| crystal | space group | system | theory | result |
|---|---|---|---|---|
| SiGe | P3m1 | Ga substituting for Si (site 3 of 6), 1 in 18 | LDA | a-axis lattice constant 3.910 Å; unit-cell parameter c 19.06 Å; average distance from the dopant site to its 4 nearest neighbors 2.400 Å; ΔV_atom/V_atom 0.425 % |
| CuCl | - | (110) film, about 9 Å thick, with I for the outermost Cl | MS2 | E_vac − E_VBM 4.67 eV |